{"formula": "the gas-phase dissociative electron attachment e⁻ + GeCl2(OEt) → GeCl(OEt)⁻ + Cl", "xc": "r2SCAN-D4//ωB97X-D3(BJ)", "remark": "not checked against measurements", "thermochemical threshold energy at 0 K [eV]": 1.16}
{"formula": "the gas-phase dissociative electron attachment e⁻ + In(NEtMe)2 → In(NEtMe)⁻ + NEtMe", "xc": "r2SCAN-D4//ωB97X-D3(BJ)", "remark": "not checked against measurements", "thermochemical threshold energy at 0 K [eV]": 0.42}
{"formula": "gas-phase dissociative ionization e⁻ + GaMe3(PMe3) → GaMe2(PMe3)⁺ + CH3 + 2 e⁻", "xc": "ωB97M-V//ωB97X-D3(BJ)", "remark": "not checked against measurements", "thermochemical threshold energy at 0 K [eV]": 7.88}
{"formula": "gas-phase ion-pair formation e⁻ + SiMe3I → SiMe2I⁺ + CH3⁻ + e⁻", "xc": "r2SCAN-D4//ωB97X-D3(BJ)", "remark": "not checked against measurements", "thermochemical threshold energy at 0 K [eV]": 10.39}
{"formula": "the gas-phase dissociative electron attachment e⁻ + SiCl3(OiPr) → SiCl2(OiPr)⁻ + Cl", "xc": "PBE0-D3(BJ)//ωB97X-D3(BJ)", "remark": "not checked against measurements", "thermochemical threshold energy at 0 K [eV]": 2.27}
{"formula": "Sn(OH)2 + F⁺ + 2e⁻ channel in the electron ionization of gas-phase SnF(OH)2", "xc": "B2GP-PLYP-D3(BJ)//ωB97X-D3(BJ)", "remark": "not checked against measurements", "thermochemical threshold energy at 0 K [eV]": 20.15}
{"formula": "dissociative ionization of gas-phase WF2Cl2 by electron impact to give WF2Cl⁺ + Cl + 2e⁻", "xc": "r2SCAN-D4//ωB97X-D3(BJ)", "remark": "not checked against measurements; a ground state's spin is unsure", "thermochemical threshold energy at 0 K [eV]": 12.12}
{"formula": "gas-phase ion-pair formation e⁻ + SiMe2(OiPr) → SiMe(OiPr)⁺ + CH3⁻ + e⁻", "xc": "PBE0-D3(BJ)//ωB97X-D3(BJ)", "remark": "not checked against measurements", "thermochemical threshold energy at 0 K [eV]": 9.96}